According to scalar-relativistic r2SCAN, a pair of neutral Tc and La atoms in vacuum (Φ = V/V_C, with V_C the bare-nucleus Coulomb repulsion, lowest electronic state found) (remark: not checked against measurements) has a screening function (0.35 Å apart) of 0.0890, a screening function (0.4 Å apart) of 0.0702, a screening function (0.45 Å apart) of 0.0569, a screening function (0.5 Å apart) of 0.0467, a screening function (0.6 Å apart) of 0.0316 and a screening function (0.7 Å apart) of 0.0212.
At the scalar-relativistic r2SCAN level, a pair of neutral Nb and Mo atoms in vacuum (Φ = V/V_C, with V_C the bare-nucleus Coulomb repulsion, lowest electronic state found) (remark: not checked against measurements) shows a screening function (0.3 Å apart) of 0.125, a screening function (0.35 Å apart) of 0.0990, a screening function (0.4 Å apart) of 0.0805, a screening function (0.45 Å apart) of 0.0636, a screening function (0.5 Å apart) of 0.0507 and a screening function (0.6 Å apart) of 0.0340.
At the scalar-relativistic r2SCAN level, a pair of neutral Li and Sb atoms in vacuum (Φ = V/V_C, with V_C the bare-nucleus Coulomb repulsion, lowest electronic state found) (remark: not checked against measurements) shows a screening function (1.4 Å apart) of 0.00524, a screening function (1.5 Å apart) of 0.00408, a screening function (1.6 Å apart) of 0.00288, a screening function (1.8 Å apart) of 0.00110, a screening function (2 Å apart) of -0.000125 and a screening function (2.2 Å apart) of -0.00108.
At the scalar-relativistic r2SCAN level, an isolated pair of neutral Be and Hf atoms (lowest electronic state found, the interaction energy over the bare nuclei's repulsion) (remark: not checked against measurements; lacks spin-orbit coupling, which matters here) shows a screening function (0.7 Å apart) of 0.0262, a screening function (0.8 Å apart) of 0.0184, a screening function (0.9 Å apart) of 0.0127, a screening function (1 Å apart) of 0.00878, a screening function (1.1 Å apart) of 0.00606 and a screening function (1.2 Å apart) of 0.00423.